AsRh4Sb3Sr2 in P-4m2, 121Sb Mössbauer spectrum | DFT (r2SCAN) | average Mössbauer isomer shift (IS) referenced to InSb: 1.58 mm/s
C7H11ClN2OS in C2 | DFT (r2SCAN) | r2SCAN band gap without spin-orbit coupling: 4.16 eV